First-principles data

MgPt₂Al (P4/mmm), on the lattice of MgAu2Al by PBEsol → electronic density of states near the Fermi level (within about 0.2 eV) 0.462 states/eV per atom, mean magnitude of the group velocity on the Fermi surface 6.928 10⁵ m/s